Simulation summary

MnPt3O6 (space group Cmmm), at 300 K by r2SCAN+U → κL 32 W/mK, lattice thermal conductivity without isotope scattering 32 W/mK, lattice thermal conductivity of a polycrystal with 100 nm grains 14 W/mK, lattice thermal diffusivity (D_lat) 12 mm²/s, isochoric volumetric heat capacity 2.67 MJ/(m³ K), mode-heat-capacity-weighted average anharmonic linewidth as a percentage of frequency 0.75
orthorhombic MgScCrS4 (space group Imma, No. 74), at T = 300 K by DFT (r2SCAN) → κL 13 W/mK, lattice thermal conductivity without isotope scattering 14 W/mK, lattice thermal conductivity of a polycrystal with 100 nm grains 6.0 W/mK, lattice thermal diffusivity (D_lat) 7.4 mm²/s, isochoric volumetric heat capacity 1.81 MJ/(m³ K), mode-heat-capacity-weighted average anharmonic linewidth as a percentage of frequency 0.83
orthorhombic RuAsP (space group Pmn21, No. 31), at T = 600 K by DFT (r2SCAN) → κph ∥ a 16 W/mK, lattice thermal conductivity κl in the b direction 14 W/mK, c-axis phonon thermal conductivity kph 16 W/mK
orthorhombic AlTaO4 (space group Pbcn, No. 60), at T = 600 K by DFT (r2SCAN) → κL 5.4 W/mK, lattice thermal conductivity without isotope scattering 5.4 W/mK, lattice thermal conductivity of a polycrystal with 100 nm grains 4.3 W/mK, lattice thermal diffusivity (D_lat) 1.4 mm²/s, isochoric volumetric heat capacity 3.73 MJ/(m³ K), mode-heat-capacity-weighted average anharmonic linewidth as a percentage of frequency 3.0
triclinic SeS (space group P1, No. 1), at T = 300 K by r2SCAN+rVV10 → κph ∥ a 0.60 W/mK, lattice thermal conductivity κl in the b direction 0.51 W/mK, c-axis phonon thermal conductivity kph 2.3 W/mK
orthorhombic Sr3TaP3O (space group Pnma, No. 62), at T = 300 K by r2SCAN+rVV10 → κph ∥ a 4.8 W/mK, lattice thermal conductivity κl in the b direction 4.6 W/mK, c-axis phonon thermal conductivity kph 3.2 W/mK
monoclinic Ba2NdRuO6 (space group C2/m, No. 12), at T = 300 K by DFT (r2SCAN) → κL 2.1 W/mK, lattice thermal conductivity without isotope scattering 2.1 W/mK, lattice thermal conductivity of a polycrystal with 100 nm grains 1.9 W/mK, lattice thermal diffusivity (D_lat) 0.93 mm²/s, isochoric volumetric heat capacity 2.25 MJ/(m³ K), mode-heat-capacity-weighted average anharmonic linewidth as a percentage of frequency 3.4
orthorhombic AlBS3 (space group Cmc21, No. 36), at T = 600 K by r2SCAN+rVV10 → κph ∥ a 13 W/mK, lattice thermal conductivity κl in the b direction 1.3 W/mK, c-axis phonon thermal conductivity kph 12 W/mK
orthorhombic PtGeS (space group Pca21, No. 29), at T = 300 K by DFT (r2SCAN) → κph ∥ a 23 W/mK, lattice thermal conductivity κl in the b direction 19 W/mK, c-axis phonon thermal conductivity kph 25 W/mK
KCaBr3 (space group Pnma), at 300 K by r2SCAN+rVV10 → κL 0.66 W/mK, lattice thermal conductivity without isotope scattering 0.66 W/mK, lattice thermal conductivity of a polycrystal with 100 nm grains 0.61 W/mK, lattice thermal diffusivity (D_lat) 0.53 mm²/s, isochoric volumetric heat capacity 1.24 MJ/(m³ K), mode-heat-capacity-weighted average anharmonic linewidth as a percentage of frequency 6.9
trigonal Cr2UO6 (space group P-31m, No. 162), at T = 300 K by r2SCAN+U → κph ∥ a 25 W/mK, lattice thermal conductivity κl in the b direction 25 W/mK, c-axis phonon thermal conductivity kph 27 W/mK
RbAgZrSeS2 (space group P21/m), at 300 K by r2SCAN+rVV10 → κph ∥ a 0.78 W/mK, lattice thermal conductivity κl in the b direction 1.9 W/mK, c-axis phonon thermal conductivity kph 0.96 W/mK
rhombohedral Ba3ScIrO6 (space group R-3c, No. 167), at T = 300 K by DFT (r2SCAN) → κL 6.4 W/mK, lattice thermal conductivity without isotope scattering 6.4 W/mK, lattice thermal conductivity of a polycrystal with 100 nm grains 4.4 W/mK, lattice thermal diffusivity (D_lat) 2.8 mm²/s, isochoric volumetric heat capacity 2.24 MJ/(m³ K), mode-heat-capacity-weighted average anharmonic linewidth as a percentage of frequency 1.5
monoclinic GeTeSe (space group C2/m, No. 12), at T = 300 K by r2SCAN+rVV10 → κph ∥ a 0.59 W/mK, lattice thermal conductivity κl in the b direction 5.7 W/mK, c-axis phonon thermal conductivity kph 0.58 W/mK
hexagonal Pt3CrO8 (space group P63mc, No. 186), at T = 600 K by DFT (r2SCAN) → κph ∥ a 18 W/mK, lattice thermal conductivity κl in the b direction 18 W/mK, c-axis phonon thermal conductivity kph 9.3 W/mK
rhombohedral Co2FeSnO6 (space group R3, No. 146), at T = 300 K by r2SCAN+U → κph ∥ a 14 W/mK, lattice thermal conductivity κl in the b direction 14 W/mK, c-axis phonon thermal conductivity kph 16 W/mK
rock-salt HfC (space group Fm-3m, No. 225), at T = 600 K by DFT (r2SCAN) (remark: metallic, and in good metals electrons carry most of the heat; by r2SCAN, their part is 56 W/(m K) at 300 K; the lattice part leaves out scattering by electrons, so may be too high) → κL 30 W/mK, lattice thermal conductivity without isotope scattering 31 W/mK, lattice thermal conductivity of a polycrystal with 100 nm grains 20 W/mK, lattice thermal diffusivity (D_lat) 9.7 mm²/s, isochoric volumetric heat capacity 3.06 MJ/(m³ K), mode-heat-capacity-weighted average anharmonic linewidth as a percentage of frequency 1.5
rhombohedral Ba4CoRe2O12 (space group R-3m, No. 166), at T = 300 K by r2SCAN+U → κph ∥ a 3.4 W/mK, lattice thermal conductivity κl in the b direction 3.4 W/mK, c-axis phonon thermal conductivity kph 2.4 W/mK
orthorhombic YOF (space group Pnma, No. 62), at T = 300 K by DFT (r2SCAN) → κL 8.0 W/mK, lattice thermal conductivity without isotope scattering 8.0 W/mK, lattice thermal conductivity of a polycrystal with 100 nm grains 5.7 W/mK, lattice thermal diffusivity (D_lat) 3.0 mm²/s, isochoric volumetric heat capacity 2.63 MJ/(m³ K), mode-heat-capacity-weighted average anharmonic linewidth as a percentage of frequency 2.4
PbSb2O6-type MnSb2O6, at T = 300 K by r2SCAN+U → κph ∥ a 13 W/mK, lattice thermal conductivity κl in the b direction 13 W/mK, c-axis phonon thermal conductivity kph 6.1 W/mK
tetragonal MnGaTaO6 (space group P42nm, No. 102), at T = 300 K by r2SCAN+U → κph ∥ a 10 W/mK, lattice thermal conductivity κl in the b direction 10 W/mK, c-axis phonon thermal conductivity kph 10 W/mK
monoclinic Sr2PdHfO6 (space group P21/c, No. 14), at T = 600 K by DFT (r2SCAN) → κL 2.2 W/mK, lattice thermal conductivity without isotope scattering 2.2 W/mK, lattice thermal conductivity of a polycrystal with 100 nm grains 1.9 W/mK, lattice thermal diffusivity (D_lat) 0.72 mm²/s, isochoric volumetric heat capacity 3.03 MJ/(m³ K), mode-heat-capacity-weighted average anharmonic linewidth as a percentage of frequency 5.3
rhombohedral KPd2O3 (space group R-3m, No. 166), at T = 600 K by DFT (r2SCAN) → κph ∥ a 5.4 W/mK, lattice thermal conductivity κl in the b direction 5.4 W/mK, c-axis phonon thermal conductivity kph 1.4 W/mK
tetragonal ZnGa2SiAs4 (space group I-42m, No. 121), at T = 600 K by DFT (r2SCAN) → κL 11 W/mK, lattice thermal conductivity without isotope scattering 11 W/mK, lattice thermal conductivity of a polycrystal with 100 nm grains 5.5 W/mK, lattice thermal diffusivity (D_lat) 6.1 mm²/s, isochoric volumetric heat capacity 1.83 MJ/(m³ K), mode-heat-capacity-weighted average anharmonic linewidth as a percentage of frequency 1.1
tetragonal BaSr3Bi2O (space group I4mm, No. 107), at T = 300 K by r2SCAN+rVV10 → κL 2.6 W/mK, lattice thermal conductivity without isotope scattering 2.6 W/mK, lattice thermal conductivity of a polycrystal with 100 nm grains 1.8 W/mK, lattice thermal diffusivity (D_lat) 2.1 mm²/s, isochoric volumetric heat capacity 1.22 MJ/(m³ K), mode-heat-capacity-weighted average anharmonic linewidth as a percentage of frequency 2.5
rhombohedral Ba2CuO2Cl (space group R-3m, No. 166), at T = 300 K by DFT (r2SCAN) → κph ∥ a 3.9 W/mK, lattice thermal conductivity κl in the b direction 3.9 W/mK, c-axis phonon thermal conductivity kph 3.0 W/mK
monoclinic MnZr2TaO8 (space group C2/m, No. 12), at T = 600 K by r2SCAN+U → κph ∥ a 3.4 W/mK, lattice thermal conductivity κl in the b direction 3.8 W/mK, c-axis phonon thermal conductivity kph 4.0 W/mK
SrCa4O5 (space group C2/m), at 300 K by DFT (r2SCAN) → κph ∥ a 7.7 W/mK, lattice thermal conductivity κl in the b direction 9.6 W/mK, c-axis phonon thermal conductivity kph 6.8 W/mK
tetragonal Hf2ZrNi4Bi2Sb2 (space group I-42m, No. 121), at T = 600 K by DFT (r2SCAN) → κL 3.6 W/mK, lattice thermal conductivity without isotope scattering 3.7 W/mK, lattice thermal conductivity of a polycrystal with 100 nm grains 2.4 W/mK, lattice thermal diffusivity (D_lat) 1.8 mm²/s, isochoric volumetric heat capacity 1.99 MJ/(m³ K), mode-heat-capacity-weighted average anharmonic linewidth as a percentage of frequency 1.6
monoclinic TmCuW2O8 (space group P2/c, No. 13), at T = 300 K by DFT (r2SCAN) → κL 1.7 W/mK, lattice thermal conductivity without isotope scattering 1.7 W/mK, lattice thermal conductivity of a polycrystal with 100 nm grains 1.5 W/mK, lattice thermal diffusivity (D_lat) 0.65 mm²/s, isochoric volumetric heat capacity 2.64 MJ/(m³ K), mode-heat-capacity-weighted average anharmonic linewidth as a percentage of frequency 4.0
monoclinic BeSnAsP (space group Cc, No. 9), at T = 600 K by DFT (r2SCAN) → κph ∥ a 12 W/mK, lattice thermal conductivity κl in the b direction 12 W/mK, c-axis phonon thermal conductivity kph 12 W/mK
orthorhombic ScUS3 (space group Cmcm, No. 63), at T = 600 K by DFT (r2SCAN) → κL 2.1 W/mK, lattice thermal conductivity without isotope scattering 2.1 W/mK, lattice thermal conductivity of a polycrystal with 100 nm grains 1.6 W/mK, lattice thermal diffusivity (D_lat) 1.1 mm²/s, isochoric volumetric heat capacity 1.91 MJ/(m³ K), mode-heat-capacity-weighted average anharmonic linewidth as a percentage of frequency 3.1